Calculated properties

formula & symmetry & method & remark & energy of mixing from CsRbNa2S2 and CsRbK2S2 in the P4mm structure [meV/atom] \\
\hline
ordered Cs0.5Rb0.5K0.25Na0.75S & Fmm2, no. 42 & HSE06 hybrid DFT & doubtful: it includes the strain energy of another functional's geometry & 14.59 \\